niccolite (nickel arsenide) was studied in PBEsol, where its density of states within about 0.4 eV of the Fermi level equals 0.574 states/eV per atom.
Within SCAN+rVV10, a (101)-oriented surface of MgTi in P4/nmm (8.2 Å thick) is found to have a density of states within about 0.2 eV of the Fermi level of 0.909 states/eV per atom.
La2Pd6BSn in C2/m was studied in r2SCAN, where its lattice constant a equals 10.06 Å, its lattice constant b equals 5.807 Å and its lattice constant c equals 7.461 Å.
Within vdW-DF-C09, a neutral O vacancy (VO) (4-fold site) in YWO4 in Cmmm (24 atoms per supercell) is found to have a density of states within about 0.4 eV of the Fermi level of 0.203 states/eV per atom.
A (110)-oriented surface of Sc3Rh2Al in P4/mmm (9.1 Å thick) was studied in r2SCAN (remark: doubtful), where its density of states within about 0.2 eV of the Fermi level equals 0.658 states/eV per atom.
Within PET-OMat-S (machine-learned potential), Ru7Rh2Ni in P3m1 is found to have a formation energy of 0.0 eV/atom.
Within PBEsol, HfFeGe in P4/nmm (remark: doubtful: the average over energy may be far from the value at the Fermi level itself, and can even change the other way) is found to have a density of states within about 0.4 eV of the Fermi level of 0.819 states/eV per atom.
The (100) surface of ZnAl in P4/nmm (12.7 Å film) was studied in r2SCAN, where its surface energy equals 0.9 J/m2.
Ba4GeTeIBr in P2/m was studied in SG4, where its bulk modulus equals 21 GPa.
Experimentally, undoped MgSiP2 (chalcopyrite, I-42d) has a band gap of 2.03 eV. Ta substituting for Mg in chalcopyrite MgSiP2 in I-42d (1 in 10) was studied in vdW-DF-cx, where its computed widest gap near the Fermi level equals 0.996 eV and its computed gap between filled and empty levels equals 0.000 eV.
Sn substituting for As (SnAs) (site 1 of 2) in Al3As2Sb in P63mc (substituted fraction x = 1/16) was studied in DSH, where its computed widest gap near the Fermi level equals 1.064 eV and its computed gap between filled and empty levels equals 0.000 eV.
Within HSE06, magnesium indium telluride in Ama2 is found to have a volume of 36 Å³/atom.
Within r2SCAN, a (001)-oriented surface of ScNiP in Pnma (7.0 Å thick) is found to have a work function of 2.9 eV.
Within HSE06, neutral H in an interstitial position (H(i)) in Y3PtGa3 in P-1 (28 atoms per supercell) is found to have a density of states within about 0.4 eV of the Fermi level of 0.433 states/eV per atom.
Within r2SCAN, the (101) surface of MgNb2Rh3 in P4/mmm (11.2 Å film) is found to have a mean distance to the nearest neighbour of 2.626 Å, a distance between the film's outermost nuclei of 10.23 Å and a shortest distance between two atoms of 2.461 Å.
Within SevenNet-l3i5 (machine-learned potential), Ga4AlN2AsP2 in Pm is found to have a longitudinal speed of sound in a polycrystal of 5.422 km/s, a transverse speed of sound in a polycrystal of 2.709 km/s and an elastic Debye temperature of 348.6 K.
Neutral Ta on the Co site (TaCo) in Ti2Ta2Co in I4/mmm (25 atoms per supercell) was studied in HSE06 (remark: doubtful: the result may have an error that comes from the set-up or the analysis), where its net spin moment of the cell equals 0.646 μB.
Within r2SCAN, Zr substituting for Y in YAu8Al2 in C2/m (1 in 4) is found to have a density of states within about 0.4 eV of the Fermi level of 0.280 states/eV per atom.
Within optB88-vdW, a neutral H interstitial in Ta3MoSi2 in Fmm2 (36-atom cell) is found to have a density of states within about 0.4 eV of the Fermi level of 0.676 states/eV per atom.
GdNi4As2 in P42/mnm was studied in PBEsol, where its density of states within about 0.4 eV of the Fermi level equals 0.781 states/eV per atom, its spin polarisation near the Fermi level equals -4.43 % and its largest spin moment on one atom equals 6.947 μB.
A (100)-oriented surface of SrCaCr2O8 in I-4m2 (11.1 Å thick) was studied in HSEsol, where its computed smallest direct gap equals 4.008 eV.
Within r2SCAN, a (010)-oriented surface of YO2 in C2/m (3.7 Å thick) is found to have a surface energy of 1.3 J/m2.
A (100)-oriented surface of ScZr7 in Immm (7.8 Å thick) was studied in HSE06, where its density of states within about 0.2 eV of the Fermi level equals 0.806 states/eV per atom.
A (010)-oriented surface of TaRh2 in Cmmm (17.9 Å thick) was studied in MVS, where its work function equals 4.7 eV.
A (010)-oriented surface of VCr in Cmmm (10.4 Å thick) was studied in r2SCAN, where its mean distance to the nearest neighbour equals 2.455 Å, its distance between the film's outermost nuclei equals 8.414 Å and its shortest distance between two atoms equals 2.437 Å.
Zr3TiVN5 in Imm2 was studied in PBEsol+DMFT (remark: not the ground state), where its largest lasting moment of a d shell in the paramagnet equals 2.316 μB and its largest instantaneous moment of a d shell equals 2.637 μB.
Within PBEsol, MgHgZn2Te2Se2 in C2 is found to have a hole mass (harmonic mean over directions) of 0.208 m_e and an energy of mixing from MgHgZn2Se4 and MgHgZn2Te4 in the I-42m structure of 7.685 meV/atom.
Within rev-vdW-DF2, a two-dimensional (2D) nanosheet of InGa3Te2Se2 in Cm (2L) (remark: doubtful) is found to have an electron affinity of 5.1 eV.
AlGaS2Se in Cc was studied in WC (remark: doubtful), where its hole mass (harmonic mean over directions) equals 1.933 m_e.
Sn substituting for Sb (SnSb) in InAlPSb in P2221 (substituted fraction x = 1/8) was studied in vdW-DF-cx, where its computed gap between filled and empty levels equals 0.000 eV.
Within PBEsol, Mo substituting for Ru in RuPd7 in Fm-3m (1 in 4) is found to have a spin polarisation near the Fermi level of -3.30 %.
Within BLYP, MgMnAu2 in P4/mmm is found to have a magnetic moment of 1.0 μB/atom.